Simulation summary

r2SCAN ΔSCF on r2SCAN+rVV10 geometries run on clean (100)-oriented TiN surface, C atom (bonded to 3 H and N; one of 6 alike) of intact adsorbed SiH(NMe2)3, θ = 0.86 nm⁻² (remark: not checked against measurements) finished: initial-state part of the C 1s shift (relative to C bonded to 3 H and N in gaseous SiH(NMe2)3, after adding the adsorbate-free surface's work function) = 0.25 eV
r2SCAN ΔSCF on r2SCAN+rVV10 geometries run on clean (110)-oriented In0.5Ga0.5As surface, C atom (bonded to H, N and C; one of 2 alike) of intact adsorbed pyridine, θ = 0.69 nm⁻² (remark: not checked against measurements; the alloy is an ordered stand-in) finished: initial-state part of the C 1s shift (relative to C bonded to H, N and C in gaseous pyridine) = 1.69 eV
r2SCAN ΔSCF on r2SCAN+rVV10 geometries run on clean, distorted cubic TaN(100) surface, C atom (in C12H30N4W; bonded to 3 H and C; one of 6 alike) of reacted W(NtBu)2(NMe2)2 (split into C10H24N3W (on N and Ta) and C2H6N (on Ta)), θ = 0.65 nm⁻² (remark: not checked against measurements; the thin slab distorts; the surface is metastable, as it has a lower form; the slab is probably too thin, so it may be 0.4 eV off; other products may be lower) finished: initial-state part of the C 1s shift (relative to C bonded to 3 H and C in gaseous W(NtBu)2(NMe2)2, after adding the adsorbate-free surface's work function) = 0.64 eV
r2SCAN ΔSCF on r2SCAN+rVV10 geometries run on bare β-Si3N4(10-10), C atom (in C2H3O2; bonded to 2 O and C) of reacted acetic acid (split into C2H3O2 (on Si) and H (on N)), coverage 0.76 per nm² (remark: not checked against measurements; other products may be lower) finished: C 1s chemical shift in the initial-state approximation, referenced to carbon bonded to 2 O and one C in the free AcOH molecule = 3.38 eV